HSE06 gives K3TeO3F3 in No. 146 (-3% (0001) biaxial strain) a volume per atom of 17.1 Å³ per atom.